Computed values

orthorhombic SiS$_2$
functional: DFT-r2SCAN
density: 1.92 g/cm³
cohesive energy: 4.28 eV/atom
lab value: density 2.02 g/cm³ (orthorhombic), cohesive energy 4.21 eV per atom (heats of formation)

NaGaH$_3$ (P2$_1$/c)
functional: DFT-r2SCAN
shear modulus: 6 GPa
Young's modulus: 16 GPa

ZrTaSe$_4$ (P2/m)
functional: r2SCAN+rVV10
formation energy: -1.22 eV per atom

wurtzite-derived Mg$_2$PN$_3$
functional: diffusion Monte Carlo on cohesion (with LDA's fixed nodes)
cohesive energy by diffusion Monte Carlo: 4.60 eV per atom